When the second transition state in the aqueous cleavage of the Zr-O bond of Zr(OH)3-OZr(OH)3 (a cluster model of ZrO2) by NH2OH (by its O) (3 further explicit waters, etchant at 1 mol/L, a path on which the metal first binds the new group; at this point: Zr-O breaks) is calculated with B3LYP-D4/C-PCM, the zirconium–oxygen separation along the bond to the leaving group is 3.341 Å and the imag. freq. (abs. value) is 56 1/cm.
When the second transition state for Zr–O bond cleavage in Zr(OH)3-OZr(OH)3 (ZrO2 cluster model) by H3PO4 in aqueous solution (no further explicit waters, etchant at 1 mol/L, a path on which the metal first binds the new group; at this point: H transfer) is calculated with B3LYP-D4/C-PCM, the zirconium–oxygen separation along the bond to the leaving group is 1.974 Å and the imag. freq. (abs. value) is 385 1/cm.